Computed values

tetragonal terbium oxychloride (TbOCl) in P4/nmm, (100) face, t_film = 5.8 Å by r2SCAN (remark: doubtful: the cell isn't fully relaxed) => net magnetic moment 2.0 μB/atom
rhombohedral Sr₄IrO₆ (strontium iridium oxide) in R3̄c by HSE06 => net magnetic moment 0.1 μB/atom
PdNi4, (100) film, about 7 Å thick ({211} on the underlying cubic axes), with Co for the outermost Ni by PBEsol+SOC => net magnetic moment 0.8 μB/atom
triclinic intermetallic MnIr₂Ni₆ in P1̄, (010) face, t_film = 8.5 Å by LDA (remark: not the ground state) => net magnetic moment 0.5 μB/atom
monoclinic intermetallic MnCoPtNi₆ in Cm by PBEsol => net magnetic moment 1.0 μB/atom
CrCoPt2 in I4/mmm, (100) surface, 3.7 Å film by optPBE-vdW (remark: not the ground state) => net magnetic moment 1.4 μB/atom
cubic intermetallic MnGa₁₂ in Im3̄, (001) face, t_film = 11.2 Å by HSE12s => net magnetic moment 0.3 μB/atom
rhombohedral NiGaSnSiO₆ in R3 by optB86b-vdW+SOC => net magnetic moment 0.2 μB/atom
orthorhombic MnFe₅GeGa in Amm2 by HSEsol => net magnetic moment 2.1 μB/atom
intermetallic Fe₃Pt₂Pd, (101)-cut slab, thickness ≈ 10 Å, indexed as {301} in the underlying tetragonal cell by v2-sregTM => net magnetic moment 1.7 μB/atom
orthorhombic CoIr₂Ni₃GeSi₅ in Pmm2 by SCAN+rVV10 => net magnetic moment 0.1 μB/atom
orthorhombic ScInMnSe₃ (scandium indium manganese selenide) in Cmcm, (110) face, t_film = 11.1 Å by HISS (remark: not the ground state) => net magnetic moment 0.8 μB/atom
Ti2Cu3Si in P63/mmc, (10-10) surface, 8.4 Å film by r2SCAN => net magnetic moment 0.5 μB/atom
triclinic intermetallic Rh₆Ni₅ in P1̄ by PBEsol (remark: doubtful) => net magnetic moment 0.2 μB/atom
trigonal MnSeF in P3m1 by HSE06 => net magnetic moment 1.3 μB/atom
orthorhombic VCl₂I in Cmcm by optPBE-vdW => net magnetic moment 0.5 μB/atom